DFT results

HSE06 on r2SCAN geometries predicts that a Zn atom (bonded to 4 O; 2.99 Å from the defect) at interstitial H (charge -1; as a hydroxyl; nearest metals Zn at 2.6 Å, Zn at 2.6 Å, Zn at 2.6 Å, Ga at 2.6 Å and Zn at 2.8 Å) in amorphous In-Ga-Zn oxide (In:Ga:Zn = 1:3:6) (remark: such values missed their lab check; a learned potential made the glass; it may ionize in a larger cell; metals trap two of the electrons, and in HSE06 such forms are almost never as stable as charge +1; includes a lasting rearrangement of the glass) has an electric quadrupole interaction constant C_Q(⁶⁷Zn) of 23.7 MHz.
LAK on r2SCAN geometries predicts that a Zn atom (bonded to 4 O; 3.82 Å from the defect) at interstitial H (charge -1; as a hydroxyl; nearest metals Zn at 2.5 Å, Zn at 2.7 Å, Zn at 2.8 Å, Zn at 2.8 Å and Ga at 3.0 Å) in amorphous 1:1:4 indium-gallium-zinc oxide (remark: such values missed their lab check; a learned potential made the glass; metals trap two of the electrons, and in HSE06 such forms are almost never as stable as charge +1) has an electric quadrupole interaction constant C_Q(⁶⁷Zn) of 16.5 MHz.
r2SCAN predicts that a Zn atom (bonded to 4 O; 3.85 Å from the defect) at an O vacancy holding two H (charge 0; as two H on metals; the missing O was bonded to 3 In and 1 Zn; nearest metals In at 2.0 Å, Zn at 2.3 Å, In at 2.5 Å, In at 2.5 Å and Zn at 2.6 Å) in amorphous 2:1:3 indium-gallium-zinc oxide (remark: such values missed their lab check; a learned potential made the glass) has an electric quadrupole interaction constant C_Q(⁶⁷Zn) of -17.8 MHz and an EFG asymmetry parameter η of 0.79.
LAK on r2SCAN geometries predicts that a Zn atom (bonded to 4 O; 2.63 Å from the defect) at interstitial H (charge -1; as a hydroxyl; nearest metals Zn at 2.5 Å, Zn at 2.5 Å, Zn at 2.6 Å, Zn at 2.6 Å and Zn at 2.9 Å) in amorphous gallium zinc oxide with an atomic Ga:Zn ratio of 1:5 (remark: such values missed their lab check; a learned potential made the glass; it may ionize in a larger cell; metals trap two of the electrons, and in HSE06 such forms are almost never as stable as charge +1; includes a lasting rearrangement of the glass) has an electric quadrupole interaction constant C_Q(⁶⁷Zn) of 25.4 MHz.
LAK on r2SCAN geometries predicts that a Zn atom (bonded to 4 O; 3.97 Å from the defect) at an O vacancy with one H 3.9 Å away (charge -1; as H on metal; the missing O was bonded to 4 Zn; the metals nearest to the vacant site are Zn at 1.6 Å, Zn at 1.8 Å, Zn at 1.9 Å, Zn at 2.1 Å and Zn at 2.9 Å) in amorphous gallium zinc oxide with an atomic Ga:Zn ratio of 1:2 (remark: such values missed their lab check; a learned potential made the glass; it may ionize in a larger cell; metals trap two of the electrons, and in HSE06 such forms are almost never as stable as charge +1) has an electric quadrupole interaction constant C_Q(⁶⁷Zn) of 22.8 MHz.
r2SCAN predicts that a Zn atom (bonded to 4 O; 3.19 Å from the defect) at an O vacancy holding one H (charge +1; as H on metal; the missing O was bonded to 1 In and 3 Zn; nearest metals Zn at 2.0 Å, Zn at 2.2 Å, In at 2.6 Å, Zn at 2.7 Å and Zn at 3.2 Å) in amorphous indium zinc oxide with an atomic In:Zn ratio of 1:5 (remark: such values missed their lab check; a learned potential made the glass) has an electric quadrupole interaction constant C_Q(⁶⁷Zn) of 33.9 MHz and an EFG asymmetry parameter η of 0.37.
LAK on r2SCAN geometries predicts that a Zn atom (neighbours O at 1.99, 1.99, 1.99 and 2.07 Å; H at 1.78 Å; nearest metal Zn at 2.93 Å; 1.78 Å from the defect) at an O vacancy with one H 2.9 Å away (charge -1; as H on metal; the missing O was bonded to 1 In and 3 Zn; the metals nearest to the vacant site are Zn at 1.5 Å, Zn at 1.6 Å, Zn at 1.9 Å, In at 2.7 Å and In at 2.9 Å) in amorphous indium zinc oxide with an atomic In:Zn ratio of 1:2 (remark: such values missed their lab check; a learned potential made the glass; metals trap two of the electrons, and in HSE06 such forms are almost never as stable as charge +1) has an electric quadrupole interaction constant C_Q(⁶⁷Zn) of -11.7 MHz and an EFG asymmetry parameter η of 0.87.
LAK on r2SCAN geometries gives a Zn atom (bonded to 4 O at 1.93 to 1.97 Å) in amorphous gallium zinc oxide with an atomic Ga:Zn ratio of 1:1 (defect-free, quenched sample 6) (remark: such values missed their lab check; a learned potential made the glass) an electric quadrupole interaction constant C_Q(⁶⁷Zn) of 26.7 MHz.